Simulation summary

* CuNbSi2 [P4/nmm, No. 129]: r²SCAN Drude relaxation time at room temperature 36.5 fs, phonon-limited resistivity at 77 K from the Ziman formula (r2SCAN, including any spin-orbit correction) 2.01 uOhm cm, r2SCAN plasma frequency 2.25 eV, d ln ρe-ph/dT at room temperature (r2SCAN, SOC-corrected where applicable) 0.429 % per K, ρ_max/ρ_min over directions (r2SCAN, SOC-corrected where applicable) 1.23, minimum over directions of the phonon-limited resistivity ρ at room temperature (r2SCAN, with SOC correction if any) 23.06 uOhm cm
* Sc2BC2 [I4/mmm]: r²SCAN Drude relaxation time at room temperature 16.1 fs, phonon-limited resistivity at 77 K from the Ziman formula (r2SCAN, including any spin-orbit correction) 0.92 uOhm cm, r2SCAN plasma frequency 3.86 eV, d ln ρe-ph/dT at room temperature (r2SCAN, SOC-corrected where applicable) 0.493 % per K, ρ_max/ρ_min over directions (r2SCAN, SOC-corrected where applicable) 2.47, minimum over directions of the phonon-limited resistivity ρ at room temperature (r2SCAN, with SOC correction if any) 12.26 uOhm cm